Simulation summary

* Si(100)-(2×1), with one OH and one H on each dimer, and every OH on the same side of the row, band of the antisymmetric deformation of CH3 bonded to N (mixed with the antisymmetric deformation of CH3 bonded to C; the lower in wavenumber of 2 such; 3 modes per cell) at the reacting site after the step O-H* + Hf(NEtMe)4 → O-Hf(NEtMe)3* + HNEtMe, 1.2 nm² cell: r2SCAN+rVV10 (remark: not checked against measurements; this method's intensities are noisy on Si and Ge, and weak ones by twofold or more; the product may have lower forms) surface-normal component of the infrared intensity per cell 4.7 km/mol
* amorphous SiO2 with 4.1 OH per nm², band of the O-H stretch of hydrogen-bonded OH bonded to Si (the lower in wavenumber of 2 such; one mode per cell) at the reacting site after the step O-SiHCl2* + H2O → O-SiHCl(OH)* + HCl (earlier: SiHCl3 binds at O-H and loses Cl as HCl), 1.5 nm² cell: GGA-PBEsol (remark: not checked against measurements; one small patch, and a learned potential made the glass; the product may have lower forms) surface-normal component of the infrared intensity per cell 18 km/mol
* β-Si3N4(0001) with NH2 and NH coverages of 6.0 and 6.0 nm⁻², band of the antisymmetric N-H stretch of weakly hydrogen-bonded NH2 bonded to Si (5 modes per cell) at the reacting site before the step N-H* + Hf(NEtMe)4 → N-Hf(NEtMe)3* + HNEtMe, A_cell = 1.5 nm²: r2SCAN+rVV10 (remark: not checked against measurements) surface-normal component of the infrared intensity per cell 18 km/mol